First-principles data

r2SCANh predicts that A7 antimony has a TD of 206 K. Experimentally, it has a Debye temperature of 200 K (rhombohedral, 298 K, calorimetric).
HSE06+D3 predicts that chalcopyrite zinc tin arsenide has a TD of 291 K. Experiment gives it a Debye temperature of 271 K (chalcopyrite, calorimetric, 0 K value, low-temperature specific heat).